DFT results

[LDA] PbSnO3 [Amm2, #38]: electron effective mass = 0.28 electron masses
[PBEsol] GaIn5Te2Se4, 2D sheet, in-plane ε_xx = ε_yy = +3%: electron effective mass = 0.17 electron masses
[r2SCAN] NbTaNa2O6 [R3, #146]: electron effective mass = 0.75 electron masses
[MS2] InAsO4 [P3121]: electron effective mass = 0.37 electron masses